First-principles data

- Lu16V15O64As [#119]: DFT-HSE06 computed band gap 4.54 eV
- Al3Hf3C5 [#194]: DFT-PBEsol net moment 0.00 μB/atom
- WFe2Ba3O9 [#186]: DFT-HSE06 computed band gap 3.63 eV
- Ba2Sn3O8 [C2/m]: DFT-r2SCAN density 5.97 g/cm³, energy above competing phases 44 meV/atom, cohesive energy 5.06 eV/atom
- MgHg2CdS4 [I-42m], interstitial O: the study of a defect (r2SCAN+rVV10, against HSE06's band edges) defect's formation energy in mid-gap, under the growth that favours it 2.07 eV, interstitial's formation energy in mid-gap, from its element -0.60 eV
- In2Ba3O6 [#139]: r2SCAN, without spin-orbit coupling, over all directions mean electron mass 0.39 m_e
- Ti5Fe7O18 [#1]: DFT-r2SCAN density 4.94 g/cm³, energy above competing phases 24 meV/atom, cohesive energy 5.98 eV/atom
- Pd2ZrCa [#123]: DFT-r2SCAN surface energy of the lowest termination of the easiest face 0.84 J/m², work function of the lowest termination of the easiest face 3.38 eV